DFT results

Task: estimate the r²SCAN ΔSCF on r²SCAN+rVV10 geometries result for a surface Cu atom (bonded to H and 7 Cu, and to Si of the adsorbate; 0.1 Å above the adsorbate-free surface's top heavy atom; one of 2 alike) beside the adsorbed product of the step SiH2Cl2 → SiH2Cl* + Cl* on bare (110)-oriented copper surface (coverage 0.93 per nm²) (remark: its lab check passed, but had no case like this; the product may have lower forms).
Answer: Cu 2p3/2 binding energy (referenced to the Fermi level, calibrated to one measured line) 933.06 eV, Cu 2p3/2 core-level shift with respect to the substrate line 0.26 eV, initial-state contribution to the Cu 2p3/2 core-level shift relative to the substrate peak 0.21 eV and core-hole screening contribution to the Cu 2p3/2 BE shift relative to the substrate signal 0.05 eV